Computed values

According to PBEsol, orthorhombic yttrium copper selenide Y2CuSe (space group Cmcm) has an E_f of -1.06 eV/atom.
According to PBEsol, a neutral vacant Zn site (Va_Zn) (next to 8 Ti and 6 Zn) in tetragonal HfTi2Zn3 intermetallic (space group P4/mmm) (pure-element reservoirs, 24-atom supercell) has a formation energy E_f of 1.97 eV.
According to r2SCAN, neutral interstitial Au (Au_i) in tetragonal LaAu4Ga3 intermetallic (space group P4/mmm) (32-atom supercell) has a density of electronic states g(E) within roughly 0.4 eV on either side of the Fermi level of 0.380 states/eV per atom.
According to PBEsol, N substituting for S in CaAg2SnS4 (space group I-42m) (1 in 16) (remark: doubtful: the moment doesn't fit the electron count, so bands are partly filled on this k-mesh) has a net magnetic moment of the simulation cell (spin only) of 0.693 μ_B and a maximum site-projected spin moment of 0.202 μ_B.